Calculations on VN [I41md] with DFT-r2SCAN yield a mean atoms-in-molecules (AIM) charge on V of 1.48 e and a mean atoms-in-molecules (AIM) charge on N of -1.48 e.
Calculations on orthorhombic S3SnSr2 [Immm] with r²SCAN+rVV10 yield a stiffness coefficient c11 of 96.8 GPa, a stiffness coefficient c12 of 18.5 GPa, a stiffness coefficient c13 of 51.6 GPa, a stiffness coefficient c22 of 133 GPa, a stiffness coefficient c23 of 19.0 GPa and a stiffness coefficient c33 of 98.6 GPa.
With r²SCAN+U, we obtain for monoclinic FOV [P2_1/c] a hull distance of 15 meV per atom and a volumetric mass density of 4.68 g/cm^3. In experiments on FOV (rutile, P42/mnm), the density is 4.41 g/cm³ (X-ray density, X-ray cell).
Calculations on monoclinic BaMo2O16P4 [P2_1/c] with r²SCAN+U yield a c-axis hole effective mass of 21 mₑ.
With DFT-r2SCAN, we obtain for orthorhombic HfTi2Zr5 [Immm] a plasma frequency ωp of 2.73 eV, a r.m.s. Fermi speed of 2.35 ×10⁵ m/s, a product of electrical resistivity ρ and carrier mean free path λ of 17.5 ×10⁻¹⁶ Ω m², an ωp,min of 2.38 eV, a max. plasma freq. of 2.90 eV and a best-axis ρλ of 16.1 ×10⁻¹⁶ Ω m².
With r²SCAN+U, we obtain for CsRb2UF8 [I-4m2] a site-resolved magnetic moment (U) of 0.87 μB.
With DFT-r2SCAN, we obtain for orthorhombic CuFePt2 [Pmmm] a bulk elastic modulus of 219 GPa.
Calculations on SbOCl [C2/m] with DFT-HSE06 yield a computed direct band gap of 4.02 eV, a computed energy gap including spin-orbit interaction of 3.90 eV and a computed minimum vertical band gap in the presence of SOC of 3.99 eV.
With r²SCAN+U, we obtain for monoclinic AlLa2NiO6 [C2/m] an E_VBM − E_VBM(opposite spin) of 0.43 eV and an opposite-spin CBM relative to the overall CBM of 1.71 eV.
Calculations on hexagonal Ag3Au2Sc3 [P-62m] with DFT-r2SCAN yield a reflectivity at 450 nm of 47 %, a reflectivity at 550 nm of 56 %, a reflectivity at 633 nm of 60 % and a reflectivity at 650 nm of 59 %.
With DFT-r2SCAN, we obtain for orthorhombic BBaF5 [Amm2] an electron band mass of 0.58 mₑ.
Calculations on Ni3Pd5 [Cmmm] with DFT-r2SCAN yield a minimum Ni–Pd interatomic distance of 2.57 angstrom and a minimum Pd–Pd interatomic distance of 2.67 angstrom.